AgIn3La2 (No. 156), pressure: 4.5 GPa / DFT (r2SCAN) / lowest q = 0 optical phonon frequency ν_opt (minus sign if imaginary) 82.98 cm^-1
Cs2PuCl6 (P-3m1) / PET-OMat-S (machine-learned potential) / lowest q = 0 optical phonon frequency ν_opt (minus sign if imaginary) 31.46 cm^-1
HfGeSe4 (I41/a), -1.2% uniaxial strain along [100] / DFT (r2SCAN) / lowest q = 0 optical phonon frequency ν_opt (minus sign if imaginary) 54.76 cm^-1
Ni4Au (R-3m), at 6 GPa / DFT (PBEsol) / lowest q = 0 optical phonon frequency ν_opt (minus sign if imaginary) 61.87 cm^-1
AgCl6KSn (No. 149) / PET-OMat-S (machine-learned potential) / lowest q = 0 optical phonon frequency ν_opt (minus sign if imaginary) 16.84 cm^-1
orthorhombic CKN (No. 59), under +2.25% shear between [001] and [100] / DFT (r2SCAN) / lowest q = 0 optical phonon frequency ν_opt (minus sign if imaginary) 56.79 cm^-1 / ε∞ (isotropic average) 2.026 / static refractive index n(0) averaged over directions 1.423 [experimental value: unstrained CKN (cubic, Fm-3m): refractive index 1.41 (at 589 nm)]
Y2OSeF2 (R-3m) / DFT (r2SCAN) / lowest q = 0 optical phonon frequency ν_opt (minus sign if imaginary) 70.20 cm^-1
C6HfTa3V2 (No. 99) / PET-OMat-S (machine-learned potential) / lowest q = 0 optical phonon frequency ν_opt (minus sign if imaginary) 78.75 cm^-1
LiO (C2/m) / DFT (PBEsol) / lowest q = 0 optical phonon frequency ν_opt (minus sign if imaginary) 215.9 cm^-1
C3Hf2Ta (No. 164) / rev-vdW-DF2 / lowest q = 0 optical phonon frequency ν_opt (minus sign if imaginary) 104.0 cm^-1
ordered Mg0.5Zn0.5S (No. 122), under uniaxial strain of +3% in the [110] direction, other dimensions fixed / PET-OMat-S (machine-learned potential) / lowest q = 0 optical phonon frequency ν_opt (minus sign if imaginary) 99.16 cm^-1
BeMgSi2As4 (I-42m) / DFT (r2SCAN) / lowest q = 0 optical phonon frequency ν_opt (minus sign if imaginary) 99.28 cm^-1